Simulation summary

formula & space group & theory & formation energy per atom [eV/atom] \\
\hline
CrCu₇ & #225 & HSE06 & 0.06 \\